DFT results

- FeGe3Y3 [C2/m, No. 12]: r²SCAN calculated band gap 0.0 eV
- CrO8P2Sb [P21/m, No. 11]: HSE06 calculated least direct gap 4.09 eV, calculated band gap with spin-orbit coupling 4.08 eV
- CLa6Te5 [C2/m, No. 12]: r2SCAN+rVV10 volume 32 Å³ per atom
- Al2CNiZr3 [Fd-3m, No. 227]: r²SCAN quadrupole coupling size (Ni) 1.36 MHz, highest NQR line (Ni) 0.680 MHz, field gradient Vzz (Al) -0.08 ×10²¹ V/m², field gradient's asymmetry (Al) 0.00, quadrupole coupling size (Al) 0.274 MHz, highest NQR line (Al) 0.082 MHz
- Ir2ZnAl8 [C2/m]: r²SCAN mean Bader basin volume (Ir) 38.9 Å³, mean Bader basin volume (Zn) 20.1 Å³, mean Bader basin volume (Al) 8.5 Å³
- Fe2CoSn3 [Cmmm]: r²SCAN elastic constant (C11) 174 GPa, elastic constant (C12) 83.6 GPa, elastic constant (C13) 36.1 GPa, elastic constant (C22) 181 GPa, elastic constant (C23) 38.3 GPa, elastic constant (C33) 173 GPa
- Br8Cs3Na3Pb [R-3m, No. 166]: r2SCAN+rVV10 volume 37 Å³ per atom
- Sr3ScSb3 [P21/c]: r2SCAN+rVV10 energy above hull 8 meV/atom, cohesive energy 3.85 eV/atom, density 4.45 g/cm³, formation energy with spin-orbit coupling -1.218 eV/atom
- CuAl [P-6m2]: r²SCAN (remark: metallic, and in good metals electrons carry most of the heat) bulk over shear modulus 2.06, longitudinal sound speed 6.06 km/s, transverse sound speed 3.29 km/s, mean sound speed 3.67 km/s, Debye temperature 461 K, minimum lattice thermal conductivity 1.3 W/(m K)
- FeRhSc2 [P4/mmm, No. 123]: r²SCAN absorption of a small sphere in water (400 to 700 nm) 19 μm²/μm³, absorption of a small sphere in water (700 to 1350 nm) 6.4 μm²/μm³
- AgAuLaMg [F-43m, No. 216]: r²SCAN nearest neighbours (La–Ag) 3.11 Å, nearest neighbours (La–Au) 3.11 Å, nearest neighbours (Mg–Ag) 3.11 Å
- KTl2UBr8 [P2/m]: r2SCAN+rVV10 largest spin moment within a sphere 1.22 μB
- AsBaISr [R3m, No. 160]: HSE06 calculated least direct gap 2.03 eV, calculated band gap with spin-orbit coupling 1.88 eV, calculated least direct gap with spin-orbit coupling 1.99 eV
- Ga2Ir2LaMg [P-3m1, No. 164]: r²SCAN reflectance (450 nm) 57 %, reflectance (550 nm) 55 %, reflectance (633 nm) 55 %, reflectance (650 nm) 55 %
- La2O6SnSr [R3, No. 146]: r²SCAN gap slope with pressure 58.8 meV/GPa, calculated gap slope with log volume -5.60 eV, calculated least direct gap slope with log volume -6.30 eV, hydrostatic bulk modulus 95.2 GPa
- P10Si7Sr [P1, No. 1]: r2SCAN with spin–orbit coupling r2SCAN gap with the coupling 1.00 eV